First-principles data

Task: estimate the PBEsol result for polar orthorhombic (Pca21) ZrO<sub>2</sub> with Sn on 3.12% of the cation sites (stress-free, one quasi-random Zr31SnO64 cell).
Answer: mean strain-clamped static permittivity, electronic plus ionic 26.3, static relative permittivity ε<sub>r</sub> along the long axis a at constant strain 22.4, static relative permittivity ε<sub>r</sub> along the b axis at constant strain 28.7 and ε<sub>33</sub>^S (static, polar axis c) 27.8

Task: estimate the r2SCAN result for an O atom (bonded to 2 In and 1 Ga; 3.34 Å from the defect) at an O vacancy (charge 0; the missing O was bonded to 1 In and 2 Ga; nearest metals Ga at 1.6 Å, In at 1.7 Å, Ga at 2.5 Å, Zn at 3.0 Å and Ga at 3.5 Å) in amorphous InGaZnO4 of low density (5.53 g/cm³) (remark: such values missed their lab check; a learned potential made the glass).
Answer: C_Q(¹⁷O) 4.62 MHz and EFG asymmetry parameter η 0.66

Q: What does B3LYP-D4/C-PCM give for the first intermediate in the aqueous cleavage of the Ge-O bond of GeCl(OH)2-OGeH3 (a cluster model of GeO2) by acid hydrolysis with H3O⁺ (3 further explicit waters, etchant at 1 mol/L, associative path; at this point: adduct)?
A: The Ge–O distance to the leaving group is 1.851 Å.

Q: What does transition-state theory on r²SCAN+rVV10 give for diethyl disulfide adsorbed on bare Cu(111) (0.88 nm² cell, gas at 10 Pa) (remark: crowded by its periodic images)?
A: The log10 of the equilibrium fractional coverage by the intact molecule at 250 °C, ignoring reactions is -0.2.

Task: estimate the rev-vdW-DF2 on r²SCAN+rVV10 geometries result for the reaction Si-O + H2O → Si-OH + H-O of one molecule with one Si-O bond in ZrSiO<sub>4</sub> (amorphous) (mean over 3 typical bonds) (remark: barely checked against measurements; a learned potential made the glass; probably about 0.2 eV too low, to judge by coupled cluster on molecules; the search is unsure in glasses with a metal; at some sites the attacked bond doesn't fully break; includes the molecule's move from another atom, where it may react more easily; at some sites a higher saddle may lie on the way; at some sites the H passes by way of another atom).
Answer: barrier height from the molecule's lowest-energy configuration adjacent to the bond 2.04 eV

Q: What does r²SCAN+rVV10 give for a free-standing (100) film of 4 cation layers cut from body-centred tetragonal (P42/mnm) AlN (indexed on a 5.3 × 5.3 × 3.1 Å cell, bare) (remark: not checked against measurements)?
A: The average nearest-neighbour bond length in cation plane 1 counted inwards from the surface (mean of upper and lower faces) is 1.830 Å and the average nearest-neighbour bond length in cation plane 2 counted inwards from the surface (mean of upper and lower faces) is 1.872 Å.

Q: What does r²SCAN+rVV10//rev-vdW-DF2 give for the reaction Ti(N(CH3)2)* → Ti* + N(CH3)2* on N/Ti-terminated TiN(100) (remark: the same calculation in rev-vdW-DF2 missed its lab check; an earlier saddle may be higher; the top lies below the separated reactants or products)?
A: The E<sub>TS</sub> − E<sub>IS</sub>, with the adsorbed reactant as initial state is 1.44 eV.

Task: estimate the RPBE on r²SCAN+rVV10 geometries result for an MFM capacitor at V = 0 (film: Pca21 Hf<sub>0.5</sub>Zr<sub>0.5</sub>O<sub>2</sub> (001), both electrodes: W (110)) (8 cation planes thick, ordered alloy, bcc W strained to fit the film, abrupt single-domain model, polarization counted from cubic fluorite, with 1/2 O removed and 1/2 N added for each outermost cation at its top interface, polarized away from the top interface) (remark: not checked against measurements).
Answer: change in electron barrier height at the top interface relative to the stoichiometric interface 0.05 eV

Q: What does ωB97X-D3(BJ) give for the gas-phase reaction Hf(N(CH3)2)3Cp + Si(OH)(NH2)3 → Hf(OSi(NH2)3)(N(CH3)2)3 + CpH (second reactant: a molecular model of a silanol on nitride; surface modeled: silicon nitride)?
A: The length of the first reactant's hafnium–carbon bond undergoing reaction is 2.51 Å, the Mayer's bond order for the reacting hafnium-carbon bond in the first-listed reactant is 1.60, the Hirshfeld atomic charge on hafnium in reactant 1 is 0.63 e, the d(H–O) of the reacting bond in the second reactant is 0.96 Å and the H–O Mayer bond order in the second reactant (reacting bond) is 0.94.

Q: What does rev-vdW-DF2 give for the elementary step AlF<sub>2</sub>* + * → AlF* + F* on Al<sub>3</sub>Ta(110) with Al termination (remark: this method puts whole depositions too far uphill)?
A: The ΔE<sub>r</sub> (each adsorbed species calculated separately) is 0.71 eV.

Task: estimate the optB88-vdW//rev-vdW-DF2 result for the surface reaction Ta(CH<sub>3</sub>O)<sub>2</sub>N* → Ta(CH<sub>3</sub>O)N* + CH<sub>3</sub>O* on the N termination of ε-phase TaN(10-11) (remark: this method puts whole depositions too far uphill).
Answer: ΔE<sub>r</sub> (each adsorbed species calculated separately) 0.22 eV

Task: estimate the ωB97X-D3(BJ) result for gaseous TiCpCl3⁺ (doublet, cation of: trichloro(cyclopentadienyl)titanium).
Answer: minimum Hirshfeld atomic spin population ρ<sub>s</sub>(Cl) 0.03 and highest Hirshfeld spin population among the chlorine atoms 0.17

Q: What does PBEsol give for the Zr adatom on Zr-terminated P6/mmm Zr4Al3(10-10) (ideal cut, lowest-energy termination) (remark: the same calculation in r2SCAN missed its lab check on pure metals' adatoms; its lowest form is Zr on Al's site plus Al adatom)?
A: The activation energy for migration along [001] is 1.42 eV, the effective diffusion barrier along [001], formation energy plus migration barrier, stoichiometric crystal at 300 °C is 2.19 eV, the migration barrier along [001] relative to the lowest metastable state on the path is 1.29 eV, the migration barrier across [001] is 1.62 eV, the E<sub>a</sub> of diffusion ⊥ [001], formation energy included, stoichiometric crystal at 300 °C is 2.39 eV and the migration energy barrier E<sub>m</sub> across [001] with respect to the path's lowest metastable configuration is 1.49 eV.

Task: estimate the harmonic transition-state theory on RPBE//rev-vdW-DF2 result for the reaction chd* → cyclo[CH2CHCHCHCHCH]* + H* on Al-terminated γ-TiAl(110) (chd: 1,3-cyclohexadiene).
Answer: log10 of the site-normalized backward rate constant in s⁻¹ at unit coverages, 300 °C 4.0 and common logarithm of the reaction probability per molecule striking the surface from the gas at 300 °C -13.2

Q: What does PBE0-D3(BJ)//ωB97X-D3(BJ) give for the gas-phase DEA reaction SiBr<sub>3</sub> + e⁻ → SiBr<sub>2</sub> + Br⁻ (remark: not checked against measurements)?
A: The 0 K thermochemical threshold energy is -0.90 eV.

Task: estimate the a collision-limit estimate on CCSD(T)//PBE0-D3(BJ) result for the gas-phase reaction SnH3(OEt) → SnH2(OEt) + H (remark: not checked against measurements).
Answer: upper bound on log10(k∞/s⁻¹) at 200 °C -17.7, upper bound on log10(k∞/s⁻¹) at 300 °C -11.6 and upper bound on log10(k∞/s⁻¹) at 400 °C -7.3

Q: What does r²SCAN+rVV10//rev-vdW-DF2 give for solid Mn2(CO)10 (molecular crystal, space group C2/c, 2 formula units per primitive cell) (remark: the same calculation in rev-vdW-DF2 missed its lab check on differences between like compounds; melting and decomposition are ignored)?
A: The vapour pressure at -50 °C expressed as log₁₀(p/Pa) is -5.4, the vapour pressure at 0 °C expressed as log₁₀(p/Pa) is -1.3, the vapour pressure at 25 °C expressed as log₁₀(p/Pa) is 0.2, the vapour pressure at 50 °C expressed as log₁₀(p/Pa) is 1.4 and the sublimation temperature at 1 Torr vapor pressure is 338 K.

Q: What does optB88-vdW//rev-vdW-DF2 give for the dissociation of adsorbed HCHO into adsorbed HCO and H on CH-precovered Ir(111) (3.9 CH per nm²) (1.03 nm² cell) (remark: the same calculation in rev-vdW-DF2 missed its lab check on clean surfaces' barriers; any barrier to entering the layer is left out; the saddle is mainly another motion than the bond's breaking)?
A: The transition-state level on the energy profile, with the gas-phase reactant as zero is -0.66 eV.

Task: estimate the HSE06 result for an O atom occupying a C lattice site complexed with a missing Si atom in β-carborundum (3C polytype, charge 0, spin 1, about C3v symmetry) (remark: such values missed their lab check; not corrected for spin contamination).
Answer: spin-spin contribution to the zero-field splitting D 2001 MHz and magnitude of the spin-spin contribution to the fine-structure parameter E 0.00 MHz

Q: What does r2SCAN give for an O atom (bonded to 1 In, 1 Ga and 1 Zn; 2.75 Å from the defect) at interstitial H (charge -1; as H on metal; nearest metals Ga at 1.6 Å, In at 2.4 Å, Zn at 2.9 Å, Ga at 2.9 Å and Ga at 3.0 Å) in amorphous oxide with a metal composition of In:Ga:Zn = 1:3:6 (remark: such values missed their lab check; a learned potential made the glass; usually not the lowest form at this charge)?
A: The C_Q(¹⁷O) is 5.21 MHz and the EFG asymmetry parameter η is 0.55.

Task: estimate the r²SCAN + T-matrix and Boltzmann transport result for an As atom occupying a Si lattice site in beta-trisilicon tetranitride [P6<sub>3</sub>/m] (charge +1, no free-carrier scattering, 1e20 defects/cm³, averaged over directions) (remark: this method missed its lab check on dopants that give free carriers; this method makes the pure crystal's conductivity far too high).
Answer: phonon thermal conductivity at 300 K with the defect's mass mismatch but unchanged force constants 120 W/(m K)

Q: What does HSE06 give for Li in an interstitial position in ordered Hf<sub>0.5</sub>Zr<sub>0.5</sub>O<sub>2</sub> [Pc] (an ordered alloy, in the lowest form on its migration path) (remark: a rival form or path lies close; not checked against measurements)?
A: The relaxation volume ΔV<sub>rel</sub> of the +1 charge state, Fermi energy at the valence band edge is 5.1 Å3 and the relaxation volume (charge state +1, electron reservoir at the CBM) is 6.8 Å3.

Task: estimate the DD-r²SCAN result for a Se atom occupying an O lattice site in alpha-quartz silicon(IV) oxide [P3<sub>2</sub>21] (net spin 1 μB at charge -1 and 0 μB at charge -2, in a metastable form at charge -1) (remark: one charge is never the lowest (negative U); such values missed their lab check).
Answer: lattice relaxation energy in charge state -1, starting from the relaxed structure of charge state -2 1.05 eV, mean number of phonons emitted (Huang–Rhys factor) on relaxing in charge state -1 from the charge -2 geometry 38, effective mode energy in charge state -1, one-dimensional -1/-2 configuration coordinate 20 meV, lattice relaxation energy in charge state -2, starting from the relaxed structure of charge state -1 1.10 eV, mean number of phonons emitted (Huang–Rhys factor) on relaxing in charge state -2 from the charge -1 geometry 40 and effective mode energy in charge state -2, one-dimensional -1/-2 configuration coordinate 21 meV

Q: What does scalar-relativistic LDA give for an isolated pair of neutral Xe and Re atoms (lowest electronic state found, spin-unrestricted) (remark: unlike r2SCAN's)?
A: The N↑ − N↓ at 0.7 Å separation is 1, the N↑ − N↓ at 1.3 Å separation is 1, the N↑ − N↓ at 1.4 Å separation is 1 and the N↑ − N↓ at 2.2 Å separation is 3.

Task: estimate the r2SCAN result for the metal with the most spin at an O vacancy holding one H (charge 0; with one electron trapped on metals) in amorphous In-Zn mixed oxide with a molar In-to-Zn ratio of 2:1 (remark: not checked against measurements; a learned potential made the glass; this method's Ga and In couplings were 30 to 70% too small in two measured radicals; the isotropic part lacks core polarization; such forms are almost never the stable ones; most sites may ionize in a larger cell; some sites aren't minima in HSE06).
Answer: isotropic ¹¹⁵In hyperfine coupling (mean over 4 sites where that is In) 3070 MHz, minimum isotropic ¹¹⁵In hyperfine coupling constant among 4 sites where that atom is In 2027 MHz, ¹¹⁵In isotropic hyperfine parameter a<sub>iso</sub> (upper end of the range over 4 sites where that metal is In) 4454 MHz and scatter (1σ) of the isotropic ¹¹⁵In hyperfine coupling (over 4 sites where that is In) 1079 MHz

Task: estimate the HSE06 (partly with r²SCAN force constants) + T-matrix and Boltzmann transport result for O in an interstitial position in indium monophosphide (InP) (neutral, 1e20 defects/cm³) (remark: the same calculation in r2SCAN missed its lab check; rough, as an atom is too loosely held to be harmonic).
Answer: relative lowering of the 300 K lattice thermal conductivity 63 % and increase in thermal resistivity at 300 K 24 m K/kW

Task: estimate the r²SCAN+rVV10 result for the removal of one surface atom as Mo(g) on Mo(110) slab, initially bare, with Cl surface coverage of 4.8 atoms per square nanometre (0.84 nm² cell) (remark: not checked against measurements; an upper bound).
Answer: minimum removal energy over the sites sampled, any ligands coming from the surface 6.90 eV

Task: estimate the ωB97M-V/SMD//B3LYP-D4 with no outer waters result for the aqueous [Ga(HO<sub>2</sub>)<sub>2</sub>(H<sub>2</sub>O)<sub>4</sub>]⁺ ion (octahedral, singlet, ligand bound by 2 O, protonated at O ×2; ligand, in any protonation state: peroxide).
Answer: partial charge on Ga from IAO population analysis 1.32 e, average charge of one HO<sub>2</sub> ligand from intrinsic atomic orbital analysis -0.55 e, ⟨q<sub>IAO</sub>⟩ of the H₂O ligands 0.20 e and most positive IAO partial charge among the hydrogen atoms 0.446 e

Task: estimate the HSE06 on r²SCAN geometries result for an In atom (neighbours O at 2.04, 2.05, 2.07 and 2.08 Å; nearest metal Ga at 3.27 Å; 4.55 Å from the defect) at an O vacancy (charge +1; the missing O was bonded to 1 In, 1 Ga and 2 Zn; nearest metals Ga at 1.7 Å, Zn at 2.1 Å, Zn at 2.2 Å, In at 2.4 Å and Zn at 3.5 Å) in amorphous In-Ga-Zn oxide (In:Ga:Zn = 4:2:3) (remark: not checked against measurements; a learned potential made the glass; this method's Ga and In couplings were 30 to 70% too small in two measured radicals; the isotropic part lacks core polarization; this form is never the stable one in HSE06).
Answer: ¹¹⁵In isotropic hyperfine coupling constant 89.0 MHz, principal value of A(¹¹⁵In) with the smallest magnitude 86.0 MHz, ¹¹⁵In hyperfine interaction along the principal axis of second-strongest coupling 86.0 MHz and principal value of A(¹¹⁵In) with the largest magnitude 95.0 MHz

Task: estimate the r²SCAN with half a core hole result for an O atom (neighbours Zn at 2.00 Å (which has 4 O), In at 2.04 Å (4 O), Zn at 2.05 Å (4 O)) in amorphous oxide with a metal composition of In:Ga:Zn = 5:1:6 (defect-free, quenched sample 4, 1 eV broadening, energy scale calibrated to ZnO's measured peak) (remark: not checked against measurements; a learned potential made the glass).
Answer: O K-edge absorption cross section at the 1st of 3 peaks 1.05 Mb, O K-edge XANES peak height (absolute cross section, 2nd of 3 peaks) 0.94 Mb and O K-edge XANES intensity at the top of peak 3 of 3 (as a cross section) 0.51 Mb

Task: estimate the rev-vdW-DF2 result for isolated molybdenum adatom on an unsupported 2H-WSe<sub>2</sub> monolayer (remark: the same atoms are lower as another defect; such values missed their lab check).
Answer: donor level (+/0) above E<sub>v</sub> 0.67 eV, donor level (+/0) below E<sub>c</sub> 0.92 eV and (+1/0) transition level referenced to vacuum -4.64 eV

Q: What does PBEsol on HSE06 geometries give for a Cu atom occupying a Hf lattice site in m-hafnium(IV) oxide (charge -1, spin 1, about C1 symmetry, nucleus: Hf with 7 O at 2.03 to 2.26 Å, 3.79 Å from the atom with the most spin) (remark: the ground state is unsure)?
A: The Voronoi spin population of the atom is 0.008 electrons.